DFT results

Within r²SCAN+rVV10//rev-vdW-DF2, the reaction Mo(PhEt)2* → Mo(cyclo[C(CHCH3)CHCHCHCHCH])(PhEt)* + H* on Mo(110) precovered with 9.1 O per nm² (1.75 nm² cell, PhEt: ethylbenzene) (remark: the same calculation in rev-vdW-DF2 missed its lab check on clean surfaces' barriers; includes a transfer of charge that depends on the cell, and is probably overstated) is found to have an E_a from the adsorbed reactant of 0.76 eV. Within RPBE//rev-vdW-DF2, NH2NH(ads) → NH2N(ads) + H(ads) on TiN(100) with mixed N/Ti termination is found to have an E_a from the adsorbed reactant of 1.57 eV.